Si₂CO₂ in P3 by r2SCAN+rVV10 => net moment 0.00 μB per atom
LuMn4Si3 in Cmcm by DFT (r2SCAN) (remark: the magnetic order is undecided) => net moment 1.27 μB per atom
(Te4)(S2O6) in P-1 by r2SCAN+rVV10 => net moment 0.00 μB per atom
MnP in Pnma by DFT-PBEsol (remark: the magnetic order is undecided) => net moment 0.00 μB per atom [experiment: saturation moment per atom 0.65 μB (single crystal, 0 K)]
HgReCl₆ in R3 by r2SCAN+rVV10 => net moment 0.00 μB per atom
ScAlP2 in P4/nmm by r2SCAN+rVV10 => net moment 0.00 μB per atom
YNi4PSe4 in P3 by r2SCAN+rVV10 (remark: the magnetic order is undecided) => net moment 0.08 μB per atom
TaPd₂Se₄ in P2₁/m by r2SCAN+rVV10 => net moment 0.00 μB per atom
MoN2 in Fd-3m by DFT (r2SCAN) => net moment 0.00 μB per atom
Mn₃TiN₃ in P4/mmm by DFT (r2SCAN) => net moment 0.56 μB per atom
SrAuAs in P63/mmc by DFT (r2SCAN) => net moment 0.00 μB per atom
ZnIn₂GeN₄ in Pna2₁ by DFT (r2SCAN) => net moment 0.00 μB per atom